2H-WSe2, +3.6% biaxial strain in (0001), no Poisson relaxation
functional: PET-OMat-S+D3(BJ) (machine-learned potential)
wavenumber of the lowest-lying optical phonon at the Brillouin zone centre (negative if imaginary): 17.10 cm^-1